LaSeO₃Cl (Pnma) by r2SCAN => hole mass (along a) 7.8 m_e, hole mass (along b) 15 m_e, hole mass (along c) 19 m_e
intermetallic Ca₃Pd₆In₂ (Im-3m) by r2SCAN => shear modulus 30.2 GPa, Young's modulus 79.6 GPa, Poisson ratio 0.32, density 7.11 g/cm³, hydrostatic bulk modulus 73.5 GPa, universal anisotropy index 1.7
intermetallic Ti₃NbRh₄ (Pmma) by r2SCAN => mean Bader charge (Ti) 1.42 e, mean Bader charge (Nb) 1.12 e, mean Bader charge (Rh) -1.35 e
YAsO₄ (P2₁/c) by r2SCAN => electron mass (at 10° from the normal to the bc plane) 0.48 m_e, electron mass (along b) 0.51 m_e, electron mass (at 10° from c) 0.54 m_e
Ra₂CdRuO₆ (radium cadmium ruthenium oxide) (Fm-3m) by r2SCAN => field gradient Vzz (Ra) -5.53 ×10²¹ V/m², field gradient's asymmetry (Ra) 0.00, field gradient Vzz (Cd) -0.55 ×10²¹ V/m², field gradient's asymmetry (Cd) 0.01, field gradient Vzz (Ru) -6.91 ×10²¹ V/m², field gradient's asymmetry (Ru) 0.00
Sr3Ni2Ge3 (Cmcm) by r2SCAN => wavelength (dip in reflectance) 700 nm, reflectance (dip in reflectance) 44 %
La₅Y₃S₈ (lanthanum yttrium sulfide) (R-3m) by r2SCAN => nearest neighbours (Y–S) 2.79 Å, nearest neighbours (La–S) 2.88 Å
La₇Mo₇O₃₀ (lanthanum molybdenum oxide) (R-3) by HSE06 => sizes of the largest moments within atomic spheres (Mo) 1.60 μB
KSnC₂O₄F (P2₁/c) by HSE06 => calculated least direct gap 3.82 eV, calculated band gap with spin-orbit coupling 3.68 eV, calculated least direct gap with spin-orbit coupling 3.81 eV
intermetallic MgZr₅Zn₆ (Immm) by r2SCAN => mean Bader basin volume (Mg) 6.1 Å³, mean Bader basin volume (Zr) 17.0 Å³, mean Bader basin volume (Zn) 21.1 Å³
HNO₃ (P2₁/c) by r2SCAN+rVV10 => electron effective mass 4.70 electron masses
intermetallic Hf₂RhAu₆ (C2/m) by r2SCAN => plasma frequency 3.82 eV, rms Fermi velocity 5.37 ×10⁵ m/s, resistivity times mean free path 19.6 ×10⁻¹⁶ Ω m², lowest plasma frequency 3.06 eV, highest plasma frequency 4.32 eV, resistivity times mean free path along best axis 16.7 ×10⁻¹⁶ Ω m²